hexagonal indium mononitride (10-10), 9.2-Å-thick slab
functional: PBEsol
electron affinity: 4.85 eV
measured: InN (P63mc): electron affinity 5.7 eV

In3GaSe3S (space group P3m1, No. 156), neutral hydrogen interstitial defect, 32-atom host supercell, chemical potentials taken from the elemental phases
functional: PET-OMat-S+D3(BJ) (machine-learned potential)
formation energy: 0.75 eV

Ca2Sn (space group Pnma), (001) surface, 4.8 Å film
functional: PBE
mean distance to the nearest neighbour: 3.117 Å
distance between the film's outermost nuclei: 4.683 Å
shortest distance between two atoms: 3.041 Å

TiMo (010) (space group Cmmm, No. 65), 7.0-Å-thick slab
functional: LDA
density of states within about 0.2 eV of the Fermi level: 1.097 states/eV per atom